r2SCAN+rVV10 run on bare W(110), surface W atom (bonded to 10 W, and to 2 C of the adsorbate; 0.1 Å above the adsorbate-free surface's top heavy atom) beside intact adsorbed C2H4, coverage 0.88 per nm² finished: shortest bond length W-W = 2.72 Å, longest bond length W-W = 3.19 Å, shortest bond length W-C (to the adsorbate) = 2.17 Å, longest bond length W-C (to the adsorbate) = 2.45 Å